DFT results

* monoclinic YAu<sub>3</sub>P<sub>2</sub> (#12): r²SCAN formation energy per atom -0.62 eV per atom
* tetragonal Mn<sub>4</sub>Pt<sub>2</sub>Zn<sub>2</sub>C (#123), (100) surface plane: r²SCAN E<sub>surf</sub> 1.60 J m⁻²
* tetragonal SrCoPdAs<sub>2</sub> (#119): r²SCAN calculated density 6.81 g/cm3, E<sub>compound</sub> − E<sub>competing</sub> phases 63 meV per atom, E<sub>coh</sub> 3.95 eV per atom, DOS at the Fermi level 0.48 per eV per atom
* monoclinic Au<sub>5</sub>Ge<sub>3</sub>F (#12): r²SCAN formation energy per atom -0.28 eV per atom
* orthorhombic CoNb<sub>2</sub>Mo<sub>2</sub>S<sub>8</sub> (#44): r²SCAN+rVV10 V/N 18.2 Å³ per atom
* hexagonal Si<sub>3</sub>BN<sub>5</sub> (#174): r²SCAN calculated density 2.98 g/cm3, E<sub>coh</sub> 6.12 eV per atom
* tetragonal Ti<sub>5</sub>CuSn<sub>2</sub> (#140): GGA-PBEsol (remark: the magnetic order is undecided) site magnetic moment (max.) 0.25 μB, saturation magnetization 0.00 T, absolute spin polarisation at the Fermi level 0.00 %, lowest energy among non-FM spin configurations, referenced to FM -1 meV per magnetic atom
* orthorhombic Er(OH)Se (#62): r²SCAN+rVV10 V/N 14.4 Å³ per atom
* Cu8Cd2Fe4Sc2Sb2O21 (P1): r²SCAN+U calculated density 5.65 g/cm3, E<sub>compound</sub> − E<sub>competing</sub> phases 49 meV per atom
* monoclinic Ga<sub>3</sub>MoO<sub>6</sub> (#8): derived from the RPA on the spins' coupling (on r²SCAN+U's orbitals) ΔE<sub>RPA</sub> = E(FM) − E(lowest antiparallel order) 155 meV per magnetic atom
* orthorhombic barium titanium trisulfide (#36): r²SCANh net spin moment 0.00 μB/atom
* LiMnTe2 (Pbcn): r²SCAN calculated density 5.60 g/cm3, E<sub>coh</sub> 3.03 eV per atom, DOS at the Fermi level 0.32 per eV per atom
* monoclinic Li<sub>5</sub>Cd<sub>4</sub>Al<sub>2</sub>VS<sub>12</sub> (#3): r²SCAN calculated density 3.09 g/cm3, E<sub>compound</sub> − E<sub>competing</sub> phases 25 meV per atom, E<sub>coh</sub> 3.63 eV per atom
* rhombohedral BeCN<sub>2</sub> (#166): GW (G₀W₀@r²SCAN) calculated E<sub>gap</sub> 6.14 eV
* monoclinic KLi<sub>2</sub>Ca<sub>4</sub>Fe<sub>8</sub>As<sub>8</sub>P<sub>4</sub> (#12): r²SCAN calculated E<sub>gap</sub> 0.00 eV
* hexagonal FePtGa (#194), (0001) surface plane: r²SCAN E<sub>surf</sub> 1.15 J m⁻²